First-principles data

cadmium selenate (#31)
functional: r2SCAN
mass per unit volume: 5.224 g/cm3
mean nearest-neighbor separation: 1.745 angstrom
lattice constant a: 6.600 angstrom
b lattice parameter: 4.949 angstrom
c-axis length: 4.970 angstrom
Cd-site bond length averaged over the 6 nearest neighbours: 2.341 angstrom

Sb2Te2O7 (C2/m)
functional: HSE06
mass per unit volume: 5.239 g/cm3
mean nearest-neighbor separation: 1.934 angstrom
lattice constant a: 8.176 angstrom
b lattice parameter: 7.961 angstrom
c-axis length: 6.073 angstrom
β angle of the conventional unit cell: 101.7 deg

Ru₄GeSi (#123)
functional: r2SCAN
mass per unit volume: 9.284 g/cm3
mean nearest-neighbor separation: 2.427 angstrom
lattice constant a: 3.984 angstrom
c-axis length: 5.691 angstrom
Ru-site bond length averaged over the 4 nearest neighbours: 2.448 angstrom

Mo2Mn3Si (R-3m)
functional: r2SCAN
mass per unit volume: 8.380 g/cm3
mean nearest-neighbor separation: 2.512 angstrom
lattice constant a: 4.745 angstrom
c-axis length: 11.73 angstrom
Mo-site bond length averaged over the 16 nearest neighbours: 2.822 angstrom